optB86b-vdW run on orthorhombic germanium monoselenide, C atom occupying a Se lattice site (CSe), 1 in 16 (remark: doubtful: it includes the strain energy of another functional's geometry) finished: substitution energy = 3.92 eV
DFT (PBEsol) run on Sc2Ga2AlN5 (R3m, No. 160), Zr atom occupying a Sc lattice site (ZrSc) (site 2 of 2), 1 in 8 finished: substitution energy = 1.07 eV
r2SCAN meta-GGA run on Ga2S2Se (I41md, No. 109), Sn atom occupying a Ga lattice site (SnGa), 1 in 12 finished: substitution energy = 1.88 eV
WC run on zincblende indium(III) phosphide, Sc atom occupying an In lattice site (ScIn), 1 in 16 (remark: doubtful: it includes the strain energy of another functional's geometry) finished: substitution energy = -1.24 eV
SevenNet-0 (machine-learned potential) run on scandium digermanide (ScGe2) (C2/c, No. 15), Zr atom occupying a Sc lattice site (ZrSc), 1 in 10 finished: substitution energy = -0.06 eV
r2SCAN+rVV10 run on TiNi5Si (P4/mmm, No. 123), Co atom occupying a Ni lattice site (CoNi) (12-fold site), 1 in 20 finished: substitution energy = 0.23 eV
MACE-MPA-0 (machine-learned potential) run on Ga2Al3BN6 (R3, No. 146), Ge atom occupying a Ga lattice site (GeGa) (site 2 of 2), 1 in 8 finished: substitution energy = 1.23 eV
DFT-LDA run on magnesium orthosilicate (Mg2SiO4) (P-3m1, No. 164), Ru atom occupying a Mg lattice site (RuMg) (site 1 of 2), 1 in 8 (remark: doubtful: it includes the strain energy of another functional's geometry) finished: substitution energy = 6.77 eV